Computed values

crystal & space group & case & method & result \\
\hline
B$_3$GaP$_4$ & P$\bar{4}$3m & - & PET-MAD-S 1.6 (machine-learned potential) & shear modulus (Hill average) 111.8 GPa; Young's modulus (Hill average) 265.1 GPa; highest zone-centre vibration of the computed cell 720.9 cm⁻¹; energy of mixing from GaP and BP in the F-43m structure 207.3 meV/atom; Poisson's ratio (Hill average) 0.186; Vickers hardness (empirical estimate) 16.88 GPa \\
As$_2$Ga$_3$Sb & Imm2 & (010) facet, film thickness 18.8 Å & PET-OMAD-S (machine-learned potential) & surface energy 0.65 J/m² \\